Simulation summary

When GdY<sub>3</sub>Cu<sub>2</sub>O<sub>8</sub> (gadolinium yttrium copper oxide) (Amm2, no. 38) is calculated with PBEsol, the average distance d<sub>avg</sub> from Y to the 4 nearest atoms is 2.227 Å.